RPBE//r2SCAN+rVV10 gives the reaction Al* + F* + Sn(acac)2(g) → Al(acac)* + SnF(acac)(g) at a top Al atom (originally bonded to 2 O and 2 F) on amorphous Al2O3 with 7.2 F per nm² (1.11 nm² cell) (remark: not checked against measurements; one patch of a glass that a learned potential made; the surface is metastable, as it has a lower form) a reaction energy of the ligand's uptake of -0.37 eV.